r2SCAN with HSE06 band edges predicts that interstitial Cl in 4H-SiC [P63mc] (in the growth that favours it most, with chemical potentials relative to the elements of -1.65 eV for Cl) (remark: a lower state may be missing; not checked against measurements) has a formation energy in the +1 charge state with the Fermi level at the valence band maximum of 8.32 eV, a formation energy in the 0 charge state with the Fermi level at the valence band maximum of 11.12 eV, a formation energy in the -1 charge state with the Fermi level at the valence band maximum of 14.10 eV and a formation energy ΔE_f with the Fermi level at the center of the bandgap of 9.89 eV.

r2SCAN+rVV10 with HSE06 band edges + a hydrogenic model with r2SCAN's band mass predicts that Li_Ge in α-GeSe [#62] (in the growth that favours it most, with chemical potentials relative to the elements of -2.04 eV for Li and 0 eV for Ge) (remark: not checked against measurements) has a formation energy in the 0 charge state with the Fermi level at the valence band maximum of 0.92 eV.

r2SCAN with HSE06 band edges predicts that Bi_As in CuAu-ordered Ga0.5Al0.5As [#115] (an ordered alloy, in the growth that favours it most, with chemical potentials relative to the elements of 0 eV for Bi and -0.85 eV for As) (remark: not checked against measurements) has a formation energy in the 0 charge state with the Fermi level at the valence band maximum of 0.67 eV and a formation energy ΔE_f with the Fermi level at the center of the bandgap of 0.67 eV.

r2SCAN+rVV10 with HSE06 band edges predicts that Zn_In in InAs (in the growth that favours it most, with chemical potentials relative to the elements of -0.2 eV for Zn and -0.52 eV for In) (remark: not checked against measurements) has a formation energy in the -1 charge state with the Fermi level at the valence band maximum of 0.60 eV and a formation energy ΔE_f with the Fermi level at the center of the bandgap of 0.39 eV.

r2SCAN with HSE06 band edges predicts that Ni_i in Si (in the growth that favours it most, with chemical potentials relative to the elements of -1.05 eV for Ni) (remark: a lower state may be missing) has a formation energy in the 0 charge state with the Fermi level at the valence band maximum of 1.81 eV and a formation energy ΔE_f with the Fermi level at the center of the bandgap of 1.81 eV.

hybrid DFT (HSE06) gives Rh_Si in β-Si3N4 [#176] (with the pure elements as reservoirs) (remark: a hybrid suits this metal reservoir poorly; not checked against measurements) a formation energy in the -4 charge state with the Fermi level at the valence band maximum of 22.18 eV.

r2SCAN with HSE06 band edges predicts that Ta_i in fluorite CeO2 (in the growth that favours it most, with chemical potentials relative to the elements of -3.22 eV for Ta) (remark: a lower state may be missing; not checked against measurements) has a formation energy in the +3 charge state with the Fermi level at the valence band maximum of -4.58 eV.

hybrid DFT (HSE06) gives interstitial As in HfO2 [Pca21] (with the pure elements as reservoirs) (remark: a lower state may be missing; an unsure finite-size correction; not checked against measurements) a formation energy in the +5 charge state with the Fermi level at the valence band maximum of -6.09 eV.

hybrid DFT (HSE06) gives N_i in fluorite CaF2 (with the pure elements as reservoirs) (remark: a lower state may be missing; the guest may have taken a host atom's site; not checked against measurements) a formation energy in the -3 charge state with the Fermi level at the valence band maximum of 26.44 eV.

r2SCAN+rVV10 with HSE06 band edges predicts that interstitial Ta in In4AsP3 [P-43m] (an ordered alloy, in the growth that favours it most, with chemical potentials relative to the elements of -1.38 eV for Ta) (remark: a lower state may be missing; an unsure finite-size correction; not checked against measurements) has a formation energy in the +5 charge state with the Fermi level at the valence band maximum of 2.45 eV, a formation energy in the +4 charge state with the Fermi level at the valence band maximum of 2.67 eV and a formation energy in the +3 charge state with the Fermi level at the valence band maximum of 3.05 eV.

r2SCAN with HSE06 band edges gives Si_i in Ge (in the growth that favours it most, with chemical potentials relative to the elements of 0 eV for Si) (remark: an unsure finite-size correction; a lower state may be missing; not checked against measurements) a formation energy in the +2 charge state with the Fermi level at the valence band maximum of 3.52 eV, a formation energy in the +1 charge state with the Fermi level at the valence band maximum of 3.88 eV, a formation energy in the 0 charge state with the Fermi level at the valence band maximum of 4.02 eV, a formation energy in the -1 charge state with the Fermi level at the valence band maximum of 4.87 eV, a formation energy in the -2 charge state with the Fermi level at the valence band maximum of 6.04 eV and a formation energy ΔE_f with the Fermi level at the center of the bandgap of 4.02 eV.

r2SCAN with HSE06 band edges + a hydrogenic model with r2SCAN's band mass predicts that B on Zn's site in Zn2SnO4 [P4122] (on the 4a site with 6 O neighbours at a mean 2.13 Å, in the growth that favours it most, with chemical potentials relative to the elements of -2.44 eV for B and -0.48 eV for Zn) (remark: not checked against measurements) has a formation energy in the 0 charge state with the Fermi level at the valence band maximum of 1.99 eV.

r2SCAN with HSE06 band edges + a polaron self-interaction correction gives interstitial Ti in bixbyite In2O3 [Ia-3] (in the growth that favours it most, with chemical potentials relative to the elements of -3.86 eV for Ti) (remark: a lower state may be missing; not checked against measurements) a formation energy in the +3 charge state with the Fermi level at the valence band maximum of -4.70 eV.

r2SCAN with HSE06 band edges predicts that F_C in diamond (C) (in the growth that favours it most, with chemical potentials relative to the elements of -2.54 eV for F and 0.12 eV for C) (remark: a lower state may be missing; not checked against measurements) has a formation energy in the +1 charge state with the Fermi level at the valence band maximum of 8.19 eV.

r2SCAN+rVV10 with HSE06 band edges gives Y_In in ordered In0.75Al0.25As [#215] (an ordered alloy, in the growth that favours it most, with chemical potentials relative to the elements of -2.95 eV for Y and 0 eV for In) (remark: not checked against measurements) a formation energy in the 0 charge state with the Fermi level at the valence band maximum of 1.76 eV and a formation energy ΔE_f with the Fermi level at the center of the bandgap of 1.76 eV.

r2SCAN with HSE06 band edges gives Co_i in ordered Ga0.125Al0.875N [#8] (an ordered alloy, in the growth that favours it most, with chemical potentials relative to the elements of -0.12 eV for Co) (remark: a lower state may be missing; an unsure finite-size correction; not checked against measurements) a formation energy in the +3 charge state with the Fermi level at the valence band maximum of 0.25 eV.